First-principles data

crystal  case  method  remark  result
adsorbate-free Mo(110)  C atom (bonded to H, 2 C and Co; one of 5 alike) of intact adsorbed CoCp2, coverage = 0.89/nm2  r2SCAN on r2SCAN+rVV10 geometries  partly dissociated, with a bond stretched by over 18%  ground-state QTAIM charge of C -0.19 e; QTAIM charge of C in the presence of the core hole, including the hole's charge -1.23 e; Bader electron gain ΔN of the adsorbate in response to core ionization (overestimates the transferred charge) 0.82; initial-state ΔBE(C 1s) range across like atoms (max − min) 0.43 eV
clean platinum (111) surface  reaction [C4H9S]* + HfCl4 → Cl* + [C4H9S]HfCl3 at a full inhibitor layer of butanethiol (bound by BuSH → C4H9S* + ½ H2; 5.4 per nm²), less one molecule per cell,, 1.67 nm² supercell  rev-vdW-DF2//r2SCAN+rVV10  not checked against measurements  reaction energy including product desorption, relative to the separated reactants 0.94 eV
Sn at an Ta site in a-Ta₂N  site average  RPBE on r2SCAN geometries  not checked against measurements; a learned potential made the glass  E_f of the substitutional defect relative to bulk Sn and bulk Ta 2.19 eV
nonpolar orthorhombic Pbcn polymorph of HfO₂ at an C cation fraction of 3.12%  stress-free, Hf₃₁CO₆₄ SQS supercell, one configuration  r2SCAN+rVV10  not checked against measurements  computed electronic band gap (counting any defect levels) 4.88 eV
wurtzite AlN containing 41.7 at.% scandium relative to total cations  (0001) layer biaxially strained by -2%, one Al₂₈Sc₂₀N₄₈ quasirandom cell, no configurational averaging  DFT (LDA)  the same calculation in r2SCAN+rVV10 missed its lab check  ε∞,⊥ 5.54; ε∞,∥ 5.82
gaseous Nb(NH2)2⁺  triplet, cation of: diamidoniobium  ωB97X-D3(BJ)  -  Nb(center)–N(ligand) distance 1.907 Å; bond angle ∠(N–Nb–N) 113 deg
CsCl-type YAu  after r2SCAN structural relaxation  LAK  -  areal ballistic conductance for transport normal to the (001) plane 0.571 ×10¹⁵ S/m²; areal ballistic conductance for transport normal to the (110) plane 0.628 ×10¹⁵ S/m²; areal ballistic conductance for transport normal to the (111) plane 0.644 ×10¹⁵ S/m²
amorphous In-Ga-Zn-O (In:Ga:Zn = 5:1:6)  In atom (with a share of the trapped electrons; neighbours O at 2.15, 2.17 and 2.18 Å; nearest metal Zn at 2.67 Å; 4.34 Å from the defect) at interstitial H (charge -1; as a hydroxyl; nearest metals In at 2.6 Å, In at 2.7 Å, In at 2.7 Å, Zn at 2.8 Å and Ga at 2.9 Å)  DFT-r2SCAN  a learned potential made the glass; metals trap two of the electrons, and in HSE06 such forms are almost never as stable as charge +1; includes a lasting rearrangement of the glass  increase in s-electron count within the atomic sphere relative to the same atom without the defect 0.18
Si(100)-(2×1) with two H per dimer, one on each dimer atom  reaction Si2H6 → SiH2(SiH3)* + H* (opening one of the surface's Si-Si bonds), 1.18 nm² supercell  rev-vdW-DF2//r2SCAN+rVV10  r2SCAN+rVV10 missed its lab check on barriers  ΔE‡ (from the adsorbed state) 2.16 eV; apparent activation energy relative to the separated reactants 1.80 eV
elementary step SiHBr₂* + * → SiBr₂* + H* on Mo₃Si(110) with Si termination  -  r2SCAN+rVV10//rev-vdW-DF2  not checked against measurements  energy change of the surface reaction, each species adsorbed on its own 0.12 eV
gaseous (CF3)2C=CH2  name: hexafluoroisobutene  ωB97X-D3(BJ)  -  carbon–hydrogen bond length 1.083 Å; minimum C-C bond length 1.321 Å; d_max(C–C bond) 1.513 Å; carbon–fluorine bond length 1.343 Å
amorphous In-Ga oxide (In:Ga = 3:1)  O atom (bonded to 1 In and 2 Ga; 3.18 Å from the defect) at interstitial H (charge +1; as a hydroxyl; nearest metals Ga at 2.4 Å, In at 2.5 Å, Ga at 2.5 Å, In at 2.6 Å and In at 3.3 Å)  DFT-r2SCAN  such values missed their lab check; a learned potential made the glass  ¹⁷O quadrupolar coupling constant C_Q 5.19 MHz; EFG asymmetry parameter η 0.58
polar orthorhombic (Pca21) Hf0.5Zr0.5O2 with Al on 6.25% of the cation sites, Y on 6.25% of the cation sites and compensating vacancies on 3.12% of the O sites  stress-free, one quasi-random Hf14Zr14Al2Y2O62 cell  DFT-PBEsol  not checked against measurements  unit-cell parameter a 5.225 Å; unit-cell edge b 5.043 Å; lattice parameter c 5.056 Å
the gas-phase dissociative electron attachment e⁻ + ZnCl2(NHMe2) → ZnCl(NHMe2) + Cl⁻  -  r2SCAN-D4//ωB97X-D3(BJ)  not checked against measurements  thermodynamic threshold energy at 0 K 1.06 eV
rock-salt magnesium monoxide  La(Mg) center, +1 charge state, 1 × 10²⁰ defects per cm³, excluding phonon scattering by free carriers  r2SCAN + T-matrix and Boltzmann transport  this method missed its lab check on dopants that give free carriers; the defect's scattering is probably a little low  average inverse phonon lifetime due to defects at 2 THz 3.3 ns⁻¹; average inverse phonon lifetime due to defects at 3 THz 59 ns⁻¹; average inverse phonon lifetime due to defects at 4 THz 400 ns⁻¹; average inverse phonon lifetime due to defects at 6 THz 91 ns⁻¹; average inverse phonon lifetime due to defects at 8 THz 170 ns⁻¹; average inverse phonon lifetime due to defects at 12 THz 240 ns⁻¹
a-InZnO (In:Zn = 2:1)  Zn atom (bonded to 4 O; 3.90 Å from the defect) at interstitial H (charge +1; as a hydroxyl; nearest metals In at 2.6 Å, In at 2.6 Å, Zn at 2.7 Å, Zn at 2.8 Å and Zn at 3.0 Å)  HSE06 on r2SCAN geometries  such values missed their lab check; a learned potential made the glass; includes a lasting rearrangement of the glass  nuclear quadrupole coupling constant C_Q of ⁶⁷Zn -22.4 MHz